DFT results

At the PET-MAD-S 1.6 (machine-learned potential) level, monoclinic Tl<sub>3</sub>NSe<sub>2</sub>S (#8) (remark: doubtful: it relaxed to a cell whose proportions differ from the given one's by over 8%) shows a volume of 25.7 Å³ per atom.
According to PBE, O substituting for N (site 2 of 3) in B4N3P (Cm) (1 in 12) has a lattice constant a of 9.026 Å, a lattice constant b of 2.730 Å, a lattice constant c of 4.905 Å, a mean distance from the doped site to its 4 nearest neighbours of 1.783 Å and a change in volume per atom of 1.228 %.
According to HSEsol, a neutral Hf antisite on the Ti site (Hf<sub>Ti</sub>) in monoclinic TiHfO<sub>4</sub> (#7) (24-atom cell) has a calculated widest gap near the Fermi level of 4.701 eV and a calculated gap between filled and empty levels of 4.701 eV. As measured, TiHfO4 (orthorhombic, Pbcn) has an optical gap of 3.42 eV (film, annealed, indirect allowed transition, XPS Hf:Ti 0.38:0.62, optical absorption).
According to rev-vdW-DF2, a 2D slab of CdI2-type MgI<sub>2</sub> (3 layers) has an ionization energy of 6.49 eV.
At the LDA level, monoclinic SnHfS<sub>2</sub>Se<sub>2</sub> (#6) shows a calculated widest gap near the Fermi level of 0.217 eV and a calculated gap between filled and empty levels of 0.000 eV.
According to PBEsol, the (11-20) surface plane of trigonal AlLiS<sub>2</sub> (#156) (11.3 Å film) has an ionization energy of 6.06 eV.
According to AM05, Si replacing Al (Si<sub>Al</sub>) in cubic Al<sub>2</sub>Rh (#225) (1 in 16) (remark: doubtful) has a substitution energy of -0.16 eV.
At the LDA level, the (010) surface plane of Sr2PbO4-type SnCd<sub>2</sub>O<sub>4</sub> (5.0 Å film) shows an ionization energy of 6.04 eV.
According to LDA, the (110) surface of CaH2 (Fm-3m) (17.1 Å film) has an ionization energy of 2.82 eV.
According to PBEsol, cubic PdSi (#198) (remark: doubtful: it includes the strain energy of another functional's geometry) has a formation energy of -0.44 eV per atom. Experiment gives PdSi (Pnma) a formation enthalpy of -54 kJ/mol.
According to LDA, Si replacing As (Si<sub>As</sub>) (6-fold site) in monoclinic As<sub>2</sub>S<sub>3</sub> (#12) (1 in 12) (remark: doubtful: it includes the strain energy of another functional's geometry) has a substitution energy of -0.79 eV.
At the PW91 level, a neutral Be-site vacancy (V<sub>Be</sub>) in trigonal ZnBeSe<sub>2</sub> (#156) (36-atom cell) (remark: doubtful: the moment doesn't fit the electron count, so bands are partly filled on this k-mesh) shows a calculated widest gap near the Fermi level of 2.057 eV and a calculated gap between filled and empty levels of 0.000 eV.